DFT results

When V_O with added N near the a-Al<sub>2</sub>O<sub>3</sub>/a-In<sub>3</sub>GaZn<sub>2</sub>O<sub>8</sub> interface (2.6 Å into the a-In<sub>3</sub>GaZn<sub>2</sub>O<sub>8</sub> from interface 1) is calculated with HISS (remark: one site in one model; the glass itself may hold the carrier; the defect moves or rebonds away from this site; includes a wider rearrangement of the stack; the same calculation in HSE06 missed its lab check), the (+4/-1) charge transition level above the VBM of amorphous In<sub>3</sub>GaZn<sub>2</sub>O<sub>8</sub> is 2.31 eV.
We ran HISS on C_O-H complex near the a-HfO<sub>2</sub>/a-In<sub>3</sub>GaZn<sub>2</sub>O<sub>8</sub> interface (2.5 Å into the a-In<sub>3</sub>GaZn<sub>2</sub>O<sub>8</sub> from interface 1) (remark: one site in one model; a metastable level in HSE06; the glass itself may hold the carrier; the same calculation in HSE06 missed its lab check) and found that its (0/-1) charge transition level above the VBM of amorphous In<sub>3</sub>GaZn<sub>2</sub>O<sub>8</sub> is 2.22 eV.